Computed values

[rev-vdW-DF2] WMoO6 (Pm), -2% biaxial strain in the (001) plane: mean in-plane stress, positive in tension = -6.672 GPa
[DFT-PBEsol] TaCo2 (Fd-3m), +0.5% biaxial strain in the (111) plane (remark: doubtful): mean in-plane stress, positive in tension = 2.614 GPa